First-principles data

InGa2N3 in Cc, No. 9 / G₀W₀@r²SCAN (with r²SCAN's spin-orbit coupling added) / calculated min. direct gap (G0W0, incl. SOC) 1.99 eV / calculated Eg,dir − Eg (G0W0+SOC) 0.00 eV
PtHfS4 in P-3m1, No. 164 / G₀W₀@r²SCAN (with r²SCAN's spin-orbit coupling added) / calculated min. direct gap (G0W0, incl. SOC) 2.20 eV / calculated Eg,dir − Eg (G0W0+SOC) 0.64 eV
Ca2Mg2(CN2)N2 in R-3m, No. 166 / G₀W₀@r²SCAN / calculated min. direct gap (G0W0, incl. SOC) 4.76 eV / calculated Eg,dir − Eg (G0W0+SOC) 0.09 eV
SrAl2O4 in C2, No. 5 / G₀W₀@r²SCAN (with r²SCAN's spin-orbit coupling added) / calculated min. direct gap (G0W0, incl. SOC) 7.41 eV / calculated Eg,dir − Eg (G0W0+SOC) 0.15 eV
SrCaAlVO6 in F-43m, No. 216 / G₀W₀@r²SCAN (with r²SCAN's spin-orbit coupling added) / calculated min. direct gap (G0W0, incl. SOC) 2.78 eV / calculated Eg,dir − Eg (G0W0+SOC) 0.07 eV
B5As4P in I-4, No. 82 / G₀W₀@r²SCAN (with r²SCAN's spin-orbit coupling added) / calculated min. direct gap (G0W0, incl. SOC) 3.07 eV / calculated Eg,dir − Eg (G0W0+SOC) 1.08 eV